Computed values

* aqueous conversion of [YF(OH)(H2O)6]⁺ (dodecahedral, singlet) to [YF(OH)(H2O)5]⁺ (capped octahedral, singlet), balanced with H2O(l): PBE0-D3(BJ)/SMD//B3LYP-D4 with no outer waters (remark: not checked against measurements) standard ΔG at 25 °C -5.6 kJ mol⁻¹
* otherwise clean Si0.5Ge0.5(001)(2×1) of an unrelaxed epilayer lattice-locked to silicon, −2.0% biaxial strain, reaction Si2H5* → SiH(SiH3)* + H* (decomposition of an adsorbed fragment; the group's H moves to a surface Si atom that is three or more bonds from its site, and its Si atom bonds to a surface Si atom that is bonded to its site) at the two atoms of one dimer (Si-Si2H5 and Si-H), A = 2.36 nm² per surface cell: rev-vdW-DF2//r2SCAN+rVV10 (remark: not checked against measurements; one random arrangement of the alloy) energy of the products relative to the reactants 0.57 eV
* gaseous MoHF5: ωB97X-D3(BJ) electric dipole magnitude 0.94 D
* Ge [Fd-3m], fully relaxed (110)[1-10] shear deformation: r2SCAN meta-GGA bond length d of the most stretched Ge–Ge pair at a shear strain of 0% 2.460 angstrom, bond length d of the most stretched Ge–Ge pair at a shear strain of 1.4% 2.460 angstrom, bond length d of the most stretched Ge–Ge pair at a shear strain of 3.5% 2.461 angstrom, bond length d of the most stretched Ge–Ge pair at a shear strain of 7% 2.463 angstrom, bond length d of the most stretched Ge–Ge pair at a shear strain of 10.5% 2.467 angstrom, bond length d of the most stretched Ge–Ge pair at a shear strain of 14% 2.472 angstrom
* Σ3 [1-10] (110)/(114) asymmetrical tilt grain boundary in bcc tantalum: PBEsol + Landauer transport (remark: the same calculation in r2SCAN missed its lab check; may depend on the cell's size) resistance-area product 1.12 fΩ m², average reflection probability R for electrons incident from the (110) grain 66.2 %, average reflection probability R for electrons incident from the (114) grain 67.2 %, ballistic Landauer conductance per unit area 0.5935 ×10¹⁵ S/m²
* rock-salt SnP [Fm-3m], r2SCAN structure: r2SCAN + Boltzmann transport with a constant mean free path (remark: this method missed its lab check) ordinary Hall coefficient R0 in the weak-field limit at 295 K (negative for electron-like carriers) -2.37 ×10⁻¹⁰ m³/C
* aqueous-phase ligand exchange between [RuO(OH)4] and HF yielding [RuO2F(OH)(H2O)] + H2O: r2SCAN-D4/SMD//B3LYP-D4 with 12 explicit outer waters (remark: not checked against measurements, and ωB97M-V/SMD's mean absolute error on binding constants is 1.8 log units; a structure keeps a stray imaginary mode) log_10 K (25 °C) -0.3
* O in place of one N atom 4.8 Å below the N-terminated ε-TaN(10-11) surface: r2SCAN+rVV10 on rescaled rev-vdW-DF2 geometries (remark: the same calculation in rev-vdW-DF2 missed its lab check on pure metals) substitution energy (O taken from gaseous H2O minus H2, N returned to gaseous NH3 minus 3/2 H2) 0.42 eV